First-principles data

With r²SCAN, we obtain for Sc2CuAuC (space group P4/mmm) a colour parameter L* of 76, a CIELAB a* of -3, a CIELAB yellow-blue coordinate b* of 2 and a C*_ab of 4.